## ordered In0.5Ga0.25Al0.25P (Cm), biaxially strained by -1.2% in the (100) plane
LDA results
atomic volume: 21.9 Å³/atom

## Ir2AgAuSn8 (I4/mmm)
HISS results
atomic volume: 22.8 Å³/atom

## ordered Cs0.5K0.5TaO3 (Fm-3m)
LDA results
atomic volume: 12.9 Å³/atom

## Ag4CaP2 (R-3m)
HSE06 results
atomic volume: 19.0 Å³/atom